With G₀W₀@r2SCAN (with r2SCAN's spin-orbit coupling added), we obtain for lutetium oxide chloride (LuOCl) (#129) a theoretical lowest direct energy gap at the G0W0 level including spin–orbit interaction of 7.28 eV and a theoretical offset of the smallest direct gap above the band gap in G0W0 with SOC of 0.16 eV.